Calculated properties

Compound & Space group & System & Method & Remark & Result \\
\hline
Al(CH$_{3}$)$_{2}$ adsorbed on the (110) face of IrAl terminated by both aluminum and iridium and already bearing 15.6 iridium adatoms per square nanometer & - & simulation cell of 1.02 nm² in the surface plane & optB88-vdW//rev-vdW-DF2 & the same calculation in rev-vdW-DF2 missed its lab check on clean surfaces; an adsorbed state may be short-lived & formation energy (against Al(s), CH4(g) and H2(g)) -1.16 eV; change in adsorption energy from the clean surface (positive if weaker) -0.63 eV \\
rhombohedral AlLaO$_{3}$ & - & $\mathrm{Cr_{Al}}$, lowest-energy configuration for each charge state & DD-r²SCAN & rough, as the host's stress is far from linear; not checked against measurements & relaxation volume (charge 0) 4.6 Å³ \\
the reaction SiH2I2* → SiH2I* + I* on Si-terminated MnP-type RhSi(011) (axes b < a < c) precovered with 12.6 Si per nm² & - & 1.58 nm² cell & r²SCAN+rVV10//rev-vdW-DF2 & not checked against measurements; the search may have missed a lower arrangement of the layer & reaction energy (each species adsorbed separately) -1.16 eV \\
fluorinated rutile SnO2(110), with 4.7 terminal F and 4.7 bridging F per nm² & - & recoil ejection of O from the surface, O knocked outward at 0° to the surface normal, starting 2.02 Å below the highest atom, 3 O-Sn bonds to the substrate, 1.29 nm² supercell at 0 K & r²SCAN molecular dynamics & not checked against measurements & threshold recoil energy 8.79 eV; ratio of the threshold recoil energy to the frozen-atom removal energy 1.22 \\
TaN & P-6m2 & cleavage through a sheet of V on Ta sites in the (10-10) plane, WC-type structure, 2.95 V per nm² or 1 per 4 primitive cells of the plane, neutral cell, cut between atomic planes 1.70 Å apart, with N outermost on one side and Ta on the other & PBEsol on rescaled r²SCAN geometries & not checked against measurements; may be of another magnetic state; the clean faces are a reconstruction, which may need heat to form & change in the relaxed work of separation per V atom (its segregation energy from the crystal to the new surface, negative if it embrittles) 0.20 eV; relative change in the relaxed work of separation (from the pure crystal's) 2.3 %; relaxed work of separation (both faces together) 4.29 J/m² \\
amorphous Ga$_{2}$O$_{3}$ & - & Ga atom (bonded to 5 O at 1.84 to 2.24 Å), pristine structure from quench run 5 & HSE06 on r²SCAN geometries & such values missed their lab check; a learned potential made the glass & quadrupole coupling C_Q of ⁷¹Ga -19.7 MHz \\
TiN(100) (clean surface) & - & surface Ti atom (bonded to 5 N, and to In of the adsorbate; 0.1 Å below the adsorbate-free surface's top heavy atom; one of 2 alike) beside the adsorbed product of the step InMe2* → InMe* + Me* (earlier: InMe3 dissociates at its bond to Me), θ = 0.86 nm⁻² & r²SCAN+rVV10 & the program warned about the relaxation's electronic state; the product may have lower forms & shortest bond length Ti-N 2.03 Å; longest bond length Ti-N 2.18 Å; bond length Ti-In (to the adsorbate) 2.81 Å \\
product complex of the gas-phase protolysis Ir(Me-amd)(CO)2 + HCOOH → Ir(HCOO)(CO)2 + HMe-amd & - & singlet; HMe-amd: N,N'-dimethylacetamidine, Me-amd: N,N'-dimethylacetamidinate & PW6B95-D3(BJ)//ωB97X-D3(BJ) & not checked against measurements & enthalpy at 298 K relative to the separated reactants -83.7 kJ/mol \\
Mo3Si & Pm-3n & Rh migration by the vacancy mechanism, on Mo's site, paired with a vacancy of Mo & PBEsol on r²SCAN geometries & not checked against measurements & solute-vacancy binding energy (positive if they attract) 0.78 eV \\
hydroxylated anatase TiO$_{2}$(001) surface (4.7 terminal OH/nm²) & - & C atom (in C6H16N2Ti; bonded to 3 H and C; one of 2 alike) of the adsorbed product of the step O-H* + O-Ti(NEtMe)3* → (O)2Ti(NEtMe)2* + HNEtMe (earlier: Ti(NEtMe)4 binds at O-H and loses NEtMe as HNEtMe), θ = 0.78 nm⁻² & r²SCAN ΔSCF on r²SCAN+rVV10 geometries & its lab check passed, but had no case like this; the real surface's full reconstruction is left out; the product may have lower forms & core-level C 1s binding energy (from the vacuum level of the adsorbate-free surface, calibrated to one measured line) 290.28 eV \\
reaction NH* + O* → OH* + N* on Al/Cu-terminated η2-CuAl(001) (axes b < c < a) & - & - & optB88-vdW//rev-vdW-DF2 & not checked against measurements & reaction energy (each species adsorbed separately) 0.69 eV \\
amorphous ternary oxide containing gallium and zinc in a mole ratio of 5 to 1 & - & O atom (bonded to 3 Ga; 3.22 Å from the defect) at an O vacancy (charge 0; the missing O was bonded to 3 Ga; nearest metals Ga at 1.2 Å, Ga at 1.7 Å, Ga at 2.6 Å, Ga at 3.1 Å and Ga at 3.1 Å) & HSE06 on r²SCAN geometries & such values missed their lab check; a learned potential made the glass; includes a lasting rearrangement of the glass & quadrupole coupling C_Q of ¹⁷O 5.77 MHz \\
Cu & Fm-3m & (100) cleavage through a layer of substitutional Ni on Cu sites, Ni coverage 3.92 atoms nm⁻² or 1 per 4 primitive 1×1 cells, no net cell charge, cleavage through a 1.79 Å interlayer gap & RPBE on rescaled r²SCAN geometries & not checked against measurements & change in the rigid work of separation per Ni atom (from the pure crystal's) 0.37 eV; peak traction (in rigid separation, estimated at r2SCAN's peak opening) 19.7 GPa; relative change in the peak traction (from the pure crystal's, estimated at r2SCAN's peak opening) 8.1 % \\
intermetallic PtAl$_{2}$ & Fm-3m & free-standing (100) slab, 1.08 nm thick,, 7 atomic layers, Al-terminated on both sides, T = 300 K, transport along [011] & RPBE on rescaled r²SCAN geometries & not checked against measurements & ballistic conductance per width (Fermi level shifted by -0.2 eV) 10.2 G₀/nm; ballistic conductance per width (Fermi level shifted by -0.1 eV) 10.3 G₀/nm; ballistic conductance per width (Fermi level shifted by +0.1 eV) 9.27 G₀/nm; ballistic conductance per width (Fermi level shifted by +0.2 eV) 10.1 G₀/nm \\
hydroxylated m-HfO$_{2}$(-111) with 2.3 terminal and 2.3 bridging OH groups per nm² & - & band of the antisymmetric Hf-O stretch of O bonded to three Hf and Mo (mixed with the Hf-O stretch of OH bonded to two Hf; the higher in wavenumber of 2 such; one mode per cell) at the reacting site after the step O-H* + MoF6 → O-MoF5* + HF, lateral cell size 1.3 nm² & r²SCAN+rVV10 & other bonds also changed, which the equation doesn't show; the product may have lower forms; less sure, as it couples to atoms that were held & share of the named motion in the band 49 % \\
ordered Mg$_{0.25}$Zn$_{0.75}$Se & P-43m & $\mathrm{Cu_{i}}$, alloy with an ordered atomic arrangement & DD-RSH-CAM + a hydrogenic model with r²SCAN's band mass & a lower state may be missing; less sure for a partly filled d or f shell; this method missed its lab check & transition level above valence band (+1/0) 3.34 eV; transition level below conduction band (+1/0) 0.03 eV \\